crystal & symmetry & method & ΔHf [eV per atom] & experimental value \\
\hline
PtZnAg2O4 & P2/c & HSE06 & -0.65 & - \\
Zr5C3As2 & R-3m & r²SCAN & -1.12 & - \\
TlS & P63/mmc & r2SCAN+rVV10 & -0.20 & TlS (I4/mcm): formation enthalpy = -52.72 kJ/mol (298 K) \\
TiNb3V7Mo & R3m & r²SCAN & -0.05 & - \\
MnTcB2 & I41md & r²SCAN & -0.45 & - \\
Sc2SnSe4 & Cmcm & r2SCAN+rVV10 & -1.51 & - \\
Cu3Ge18O32 & Pm & r²SCAN & -1.60 & - \\
HfAl2Te4 & P63/mmc & r2SCAN+rVV10 & -0.53 & - \\